Simulation summary

r²SCAN-D4//ωB97X-D3(BJ) predicts that the gas-phase ion-pair process e⁻ + Mo(CO)₂(PF₃) → Mo(CO)₂⁺ + PF₃⁻ + e⁻ (remark: not checked against measurements) has a thermochemical onset at 0 K of 10.02 eV. PBE0-D3(BJ)//ωB97X-D3(BJ) gives the gas-phase dissociative ionization e⁻ + GeH3(tBu) → GeH2(tBu) + H⁺ + 2 e⁻ (remark: not checked against measurements) a thermochemical onset at 0 K of 17.09 eV. PBE0-D3(BJ)//ωB97X-D3(BJ) gives the gas-phase DI process e⁻ + MoCl$_2$(CO) → 2e⁻ + MoCl$_2$⁺ + CO (remark: not checked against measurements; a ground state's spin is unsure) a thermochemical onset at 0 K of 9.85 eV. ωB97M-V//ωB97X-D3(BJ) predicts that the gas-phase dissociative electron attachment e⁻ + Sn(SiCl3)Cl3 → Sn(SiCl3)Cl2⁻ + Cl (remark: not checked against measurements) has a thermochemical onset at 0 K of -0.26 eV.